First-principles data

## Ag2ZnSnS3Te (P1), I_Te defect, 1 in every 5 substituted
r2SCAN+rVV10 results
remark: doubtful: it includes the strain energy of another functional's geometry
substitutional energy: -0.12 eV

## Sc5Si2Sb (Fmmm), Zr substituting for Sc (4-fold site), 1 in 20
optB88-vdW results
remark: doubtful: it includes the strain energy of another functional's geometry
substitutional energy: 0.11 eV

## SrAgZnSi2 (I-4m2), Al_Zn defect, 1 in every 5 substituted
PET-OMat-S (machine-learned potential) results
substitutional energy: 0.03 eV

## CrB-type ZrAl (Cmcm), Ta substituting for Zr, 1 in 12
r²SCAN results
substitutional energy: 0.67 eV

## Ta2NbVO10 (Amm2), Mo_Ta defect (site 1 of 2), 1 in every 4 substituted
HSE06 results
remark: doubtful: it includes the strain energy of another functional's geometry
substitutional energy: 3.53 eV

## UGa3 (Pm-3m), Cd_Ga defect, 1 in every 24 substituted
HSE06 results
substitutional energy: 0.61 eV

## Cu2ZnAl2 (P2/c), Ga_Zn defect, 1 in every 6 substituted
PBEsol results
substitutional energy: -0.11 eV

## AsP (R-3m), S_P defect, 1 in every 26 substituted
HSE06+D3(BJ) results
remark: doubtful: it includes the strain energy of another functional's geometry
substitutional energy: 1.06 eV

## Y4GeBi2Te (P2/m), I_Te defect, 1 in every 4 substituted
SG4 results
remark: doubtful: it includes the strain energy of another functional's geometry
substitutional energy: 0.69 eV

## B3 ZnO, Ge_Zn defect, 1 in every 16 substituted
SCAN+rVV10 results
remark: doubtful: it includes the strain energy of another functional's geometry
substitutional energy: 1.95 eV

## Ni2GaO4 (I41/amd), Pt substituting for Ni, 1 in 8
MS-PBEl results
remark: doubtful: it includes the strain energy of another functional's geometry
substitutional energy: 1.20 eV

## HfCuGaAl (Pmmm), Zn_Ga defect, 1 in every 8 substituted
r²SCAN results
substitutional energy: 0.54 eV